DFT results

| crystal | case | method | remark | thermodynamically stable charge state for E<sub>F</sub> at the GaAs valence band maximum [e] | lowest-energy charge state with the Fermi level at the GaAs CBM [e] |
|---|---|---|---|---|---|
| substitutional As on the Ga site near the As-terminated GaAs(001) surface covered with Al<sub>2</sub>O<sub>3</sub> | GaAs side of interface 2, 2.5 Å in, lower (001) face of GaAs with As termination against Al<sub>2</sub>O<sub>3</sub>, 4 As first neighbours | HISS | one site in one model; shallow levels aren't counted | 2 | 0.00 |